First-principles data

Compound; Symmetry; Case; Theory; Remark; Result
InGaZnO₄; P2/m; defect pair of Li replacing Zn and a vacancy on the In sublattice (LiZn–VIn), with its cations ordered, on the In site with 6 O neighbours at a mean 2.19 Å, net spin 2 μB at charge -2 and 1 μB at charge -3; HSE06 hybrid DFT; "one charge is never the lowest (negative U); the pair isn't bound at some charges; from an extrapolated curve; such values missed their lab check"; "E_rel (q = -2, from the q = -3 geometry) 1.02 eV; Huang–Rhys factor S for relaxation in charge state -2 from the geometry of charge state -3 32"
methylated amorphous SiO2 (a model of SiOCH), with 2.8 Si-CH3 and 1.4 OH per nm², carrying the product of O-H* + Ru(dmbd)(CO)3 → O-Ru(CO)3(dmbd·H)*; -; reaction Ru(CO)3(dmbd·H)* + H2 → RuH(CO)3* + dmbd·H2, 1.45 nm² cell, gas at 10 Pa; transition-state theory on ωB97M-V//r2SCAN+rVV10; "not checked against measurements; a higher saddle may lie on the way; one patch of a glass that a learned potential made; the slab may have a lower form"; "base-10 logarithm of the per-site net rate in s⁻¹ at 150 °C, assuming no competing reactions -8.4; base-10 logarithm of the per-site net rate in s⁻¹ at 250 °C, assuming no competing reactions -6.1; base-10 logarithm of the per-site net rate in s⁻¹ at 350 °C, assuming no competing reactions -4.5; base-10 logarithm of the per-site net rate in s⁻¹ at 450 °C, assuming no competing reactions -3.3"
rutile SnO2; P42/mnm; Ga on Sn's site next to a vacancy of O, in its lowest form at each charge; r2SCAN meta-GGA; not checked against measurements; "V_rel (q = +1, EF = VBM) -3.9 Å3; relaxation volume of the defect with charge +1, electron chemical potential at the CBM 4.7 Å3; slope of defect formation energy vs. (001) biaxial tensile strain, charge state +1, Fermi level at VBM 81 meV/%; slope of defect formation energy vs. tensile strain, uniaxial stress along [100], charge +1, Fermi level at the valence band edge 16 meV/%"
amorphous indium gallium zinc oxide with an atomic ratio of In:Ga:Zn = 10:1:1; -; "Zn atom (bonded to 4 O; 3.91 Å from the defect) at an O vacancy holding one H (charge -1; as H on metal; the missing O was bonded to 2 In and 1 Ga; nearest metals Ga at 2.0 Å, In at 2.7 Å, In at 3.0 Å, In at 3.1 Å and In at 3.4 Å)"; HSE06 on r2SCAN geometries; "such values missed their lab check; a learned potential made the glass; it may ionize in a larger cell; metals trap two of the electrons, and in HSE06 such forms are almost never as stable as charge +1; includes a lasting rearrangement of the glass"; C_Q(⁶⁷Zn) 12.4 MHz
surface-bound atomic chlorine on palladium (111); -; 1.7 Cl atoms/nm², most stable site; r2SCAN+rVV10 on rescaled rev-vdW-DF2 geometries; the same calculation in rev-vdW-DF2 missed its lab check on pure metals; adsorption energy (Cl taken from gaseous HCl minus ½ H2, negative if exothermic) -1.15 eV
monoclinic ZrO₂; P2₁/c; defect pair of a H interstitial and a H interstitial (Hᵢ–Hᵢ), charge +1, spin 1/2, about C1 symmetry, nucleus: Zr with 7 O at 2.05 to 2.29 Å, 3.32 Å from the atom with the most spin; r2SCAN on HSE06 geometries; "not checked against measurements; this charge is never the stable one"; e²qQ/h (⁹¹Zr) -21.9 MHz
a-HfO₂ (6.7 OH/nm²); -; "reaction O-[C5H13O2Si]* + Hf(NEtMe)4 → O-Hf(NEtMe)3* + [C5H13O2Si]NEtMe* (Hf(NEtMe)4 = tetrakis(ethylmethylamido)hafnium) at a full inhibitor layer of trimethoxy(propyl)silane (bound by Si(nPr)(OMe)3 + H* → SiC5H13O2* + CH4O; 2.5 per nm²), less one molecule per cell,, 1.19 nm² cell, gas at 10 Pa"; transition-state theory on ωB97M-V//r2SCAN+rVV10; "not checked against measurements; an unconfirmed saddle; crowded by its periodic images; one patch of a glass that a learned potential made; with estimated vibrations"; log10(k/s⁻¹) from the adsorbed state at 250 °C -4.8
beta-Ga2O3; C2/m; interstitial H next to interstitial O, charge +1, on the O site with 3 Ga at 1.84 to 1.94 Å, atom: O with 1 O at 1.43 Å and 2 Ga at 1.87 to 1.95 Å, bonded to the defect's own O; PBEsol ΔSCF on r2SCAN geometries; such values missed their lab check; "ΔEB(O 1s) relative to the same site in the perfect lattice 2.37 eV; O 1s binding energy minus its site-averaged value in the defect-free lattice 2.15 eV"
beta-Si₃N₄; P6₃/m; B replacing Si (BSi), charge 0, spin 1/2, about Cs symmetry, nucleus: N with 3 Si at 1.74 to 1.75 Å, 2.81 Å from the atom with the most spin, mean of 2 alike; r2SCAN on HSE06 geometries; in a test radical the isotropic part was over 25% off the all-electron value; "a_iso(¹⁴N) 7.40 MHz; b(¹⁴N) in A∥ = a + 2b 5.27 MHz"
bond cleavage in SiH₃CH₃* yielding CH₃* and SiH₃* on the Sc/Si-terminated (010) facet of ScSi (axes chosen so that c < a < b); -; -; harmonic transition-state theory on rev-vdW-DF2; "this method missed its lab check on barriers; the program warned about an electronic state"; log10 kb (s⁻¹ per site, unit coverages) at 300 °C 7.6
clean (100) surface of TiN; -; reaction InCp → In* + C5H5* (InCp = (cyclopentadienyl)indium), 1.16 nm² cell; RPBE//r2SCAN+rVV10; "r2SCAN+rVV10 missed its lab check on barriers; a lower path may exist"; energy of the transition state with respect to the separated reactants 0.94 eV
Ti2N; P42/mnm; Co migration by the vacancy mechanism, on Ti's site, paired with a vacancy of Ti; HSE06 on r2SCAN geometries; "not checked against measurements; a hybrid on so coarse a k-mesh is unreliable in a metal; activation energies built on it missed their lab check"; migration barrier in all three dimensions 2.32 eV
4H-SiC; -; defect pair of P replacing C and an O interstitial (P_C–Oᵢ), 4H polytype, charge -1, Cs symmetry, local vibrational mode: the only one found about its light atoms, mainly a stretch of Si-O; HSE06 at r2SCAN's lattice; the structure may be metastable in r2SCAN; ν_harm 1025 cm-1
HfSb; Cmcm; r2SCAN structure, axes a < b < c; LAK + Boltzmann transport with a constant mean free path; "the same calculation in r2SCAN missed its lab check; the mean Hall coefficient's sign depends on the scattering that is assumed"; "weak-field ordinary Hall coefficient at 295 K with the magnetic field along the a axis 0.674 ×10⁻¹⁰ m³/C; ordinary Hall coefficient for B ∥ b and ωcτ ≪ 1 at 295 K (RH < 0 for electrons) 6.32 ×10⁻¹⁰ m³/C; ordinary part of the weak-field Hall coefficient at 295 K for H//c (RH < 0 if electron-like) 2.72 ×10⁻¹⁰ m³/C; orientation-averaged normal Hall coefficient at 295 K (low field, negative for n-type conduction) 3.24 ×10⁻¹⁰ m³/C"
polar orthorhombic (Pca21) Hf₀.₅Zr₀.₅O₂ with Fe on 6.25% of the cation sites and compensating vacancies on 1.56% of the O sites; -; stress-free, one quasi-random Hf15Zr15Fe2O63 cell; r2SCAN meta-GGA; -; "mean static k value at fixed strain 24.6; long-axis (a) static dielectric constant, strain-clamped 20.5; κ along b (static, fixed strain) 26.0; ε33^S (static, polar axis c) 27.2"
Cu₂O(100) surface bearing 5.6 bridging OH groups per nm², representing the native oxide of copper; -; reaction O-H* + Ru(EtCp)(dmpd) → O-Ru(dmpd)* + EtCpH (Ru(EtCp)(dmpd) = (2,4-dimethylpentadienyl)(ethylcyclopentadienyl)ruthenium), 1.43 nm² cell; rev-vdW-DF2//r2SCAN+rVV10; not checked against measurements; "reaction energy from the separated reactants to the adsorbed products 0.35 eV; reaction energy between isolated reactants and isolated products 1.49 eV; net reaction energy with reactants and products at infinite separation and the surface annealed 1.17 eV; product desorption energy 1.14 eV"
the gas-phase dissociation Ga(GeH3)Cl2⁻ → GaCl2 + GeH3⁻; -; -; ωB97M-V//ωB97X-D3(BJ); not checked against measurements; energy of dissociation at 0 K 2.69 eV
cubic GaP; -; F diffusing interstitially, path: the lowest for long-range travel, charge -1; r2SCAN meta-GGA; not checked against measurements; "migration energy 1.11 eV; ΔVm (> 0 if the migration barrier rises under compression) 0.2 Å3; rate of change of the diffusion barrier with equibiaxial tensile strain in the (001) plane -1 meV/%; min. dE_m/dε over orientations (uniaxial stress ∥ [110], tensile ε > 0) -33 meV/%; (∂Em/∂ε)_max over orientations, uniaxial stress along [110], tension positive 32 meV/%"
the gas-phase reaction ZnMe(Me-amd) → Zn(Me-amd) + Me; -; Me-amd: N,N'-dimethylacetamidinato; a collision-limit estimate on CCSD(T)//PBE0-D3(BJ); not checked against measurements; "upper limit of log10 k∞ (k∞ in s⁻¹) at 200 °C -17.3; upper limit of log10 k∞ (k∞ in s⁻¹) at 300 °C -11.1; upper limit of log10 k∞ (k∞ in s⁻¹) at 400 °C -6.8"
bare Ru(0001); -; "reaction HfI4 → HfI3* + I* at a full inhibitor layer of trimethoxy(propyl)silane (bound by Si(nPr)(OMe)3 → SiC6H15O3* + ½ H2; 1.9 per nm²), less one molecule per cell,, 1.57 nm² cell"; r2SCAN+rVV10; an unconfirmed saddle; "d(Hf–I) of the reacting pair at the TS 3.26 angstrom; d(I–Ru) of the reacting pair at the TS 2.92 angstrom"
antipolar orthorhombic (Pbca) ZrO2 with Al on 6.25% of the cation sites and compensating vacancies on 1.56% of the O sites; -; clamped to the polar phase's (001) plane at +1% biaxial strain, in its own lowest orientation, one quasi-random Zr30Al2O63 cell; r2SCAN meta-GGA; not checked against measurements; relative energy with respect to the ferroelectric Pca2_1 film 15.0 meV per formula unit
L21 Cu₂ZrIn; -; r2SCAN structure; DFT (PBEsol); -; "specific Sharvin conductance, (001) plane 0.539 ×10¹⁵ S/m²; specific Sharvin conductance, (110) plane 0.571 ×10¹⁵ S/m²; specific Sharvin conductance, (111) plane 0.606 ×10¹⁵ S/m²"
reaction CoBr(g) → Co(g) + Br(g); -; -; ωB97M-V//ωB97X-D3(BJ); "not checked against measurements; the double hybrid and the other functionals disagree"; bond dissociation energy (BDE) at 0 K 3.57 eV
gaseous AlBr3; -; name: aluminium tribromide; ωB97X-D3(BJ); -; "central atom–ligand distance d(Al–Br) 2.219 angstrom; angle Br-Al-Br 120 degrees"
argutite (GeO₂); -; Al replacing Ge (AlGe), charge -1, no free-carrier scattering, averaged over directions; PBEsol (partly with r2SCAN force constants) + T-matrix and Boltzmann transport; "the same calculation in r2SCAN missed its lab check on dopants that give free carriers; the defect's scattering is probably a little low"; defect concentration giving ΔκL/κL,0 = −10% at 300 K 1.5e+20 per cm³
polar orthorhombic (Pca21) ZrO₂ with Gd on 6.25% of the cation sites and compensating vacancies on 1.56% of the O sites; -; (001) film at -1% biaxial strain, one quasi-random Zr30Gd2O63 cell, uniform polarization reversal with the polar and spacer layers swapping roles; DFT-LDA; "the same calculation in r2SCAN+rVV10 missed its lab check; real films switch at far lower fields"; "forward intrinsic coercive field (maximum-slope estimate from the switching path) 8.0 MV/cm; Ec,int from the path's maximum slope, backward direction 5.6 MV/cm"
the reaction Ta(CH2)(CH3)* → Ta(CH3)* + CH2* on Al-terminated Al3Ta(110); -; -; rev-vdW-DF2; "this method missed its lab check; the saddle has no imaginary mode on a rigid slab"; activation energy (Ea) relative to the adsorbed reactant state 1.08 eV
the reaction SiC* → C* + Si* on Al-terminated Al3Ti(110); -; -; optB88-vdW//rev-vdW-DF2; the same calculation in rev-vdW-DF2 missed its lab check; activation energy (Ea) relative to the adsorbed reactant state 1.00 eV
interfacial P in the Mo(110)/SiO₂(0001) coincidence interface (crystalline SiO₂, α-quartz structure, O-terminated); -; one solute atom per 1.19 nm², matched at 17:6 surface cells, rotated by 4.7°, SiO2 strained by -0.9% and -4.3%; RPBE; "not checked against measurements; an idealized interface, with no sites tried inside the SiO2; the partner has distorted"; energy change on moving the solute from a substitutional site in bulk Mo to the most stable segregation site -1.26 eV
amorphous In-Ga oxide (In:Ga = 1:1); -; "In atom (neighbours O at 2.10, 2.16, 2.20, 2.22 and 2.57 Å; H at 1.91 Å; nearest metal In at 3.22 Å; 1.91 Å from the defect) at an O vacancy holding one H (charge +1; as H on metal; the missing O was bonded to 4 In; nearest metals In at 2.2 Å, In at 2.3 Å, In at 2.4 Å, In at 2.5 Å and In at 3.7 Å)"; r2SCAN ΔSCF; "not checked against measurements; a learned potential made the glass; without the cell's charged background, about 0.2 eV higher per unit of positive charge"; In 3d core-level binding energy shift relative to the In average in the defect-free film 0.06 eV
5-atom Mo cluster on bare C54-TiSi2(001); -; lowest heaped or upright form; r2SCAN+rVV10; "the thin slab distorts; the surface is metastable, as it has a lower form"; "smallest Mo-Mo separation within the cluster 2.42 angstrom; d_min(Si_surf) 2.42 angstrom; Q_Bader of the cluster -0.46 e; cluster net spin magnetic moment from Hirshfeld analysis 0.0 Bohr magnetons; cluster adhesion energy referenced to the unrelaxed gas-phase cluster in its supported shape (positive means bound) 15.01 eV"
the gas-phase reaction Si(CH3)3(OC(CH3)(CHC(CH3)(O))) → Hacac + Si(CH2)(CH3)2; -; Hacac: acetylacetone (enol); PBE0-D3(BJ); -; "TS imaginary mode frequency (absolute value) 689 cm-1; TS C···H distance (bond cleavage) 1.658 angstrom; TS Si···O distance (bond cleavage) 2.302 angstrom; TS O···H distance (bond formation) 1.102 angstrom"